Calculated properties

- LaSc3S4 (Pm-3m), +1.5% biaxial strain in the (001) plane, other dimensions held: HSE12 density of electronic states g(E) within roughly 0.2 eV on either side of the Fermi level 0.450 states/eV per atom, E$_{strain}$ 7.174 meV/atom, average in-plane normal stress (+ tensile, − compressive) 3.676 GPa
- Ga1 Pt2 Sc1 (I4/mmm): HSE06 hybrid DFT density of electronic states g(E) within roughly 0.2 eV on either side of the Fermi level 0.119 states/eV per atom